DFT results

With r²SCAN, we obtain for BaCaO4 in P-1 a Froehlich coupling parameter of the electron polaron of 3.61, an electron-polaron binding energy E_b of 167 meV, a m*_pol (electron) of 2.0 mₑ, a Fröhlich polaron coupling constant for holes of 5.23, an E_b (hole polaron) of 250 meV and a mean LO phonon frequency ω_LO of 44 meV.
Calculations on GaCdAsS in R3m with r²SCAN yield a Froehlich coupling parameter of the electron polaron of 0.177, an electron-polaron binding energy E_b of 6.3 meV, a m*_pol (electron) of 0.078 mₑ, a Fröhlich polaron coupling constant for holes of 0.411, an E_b (hole polaron) of 15 meV and a m_pol (holes) of 0.48 mₑ.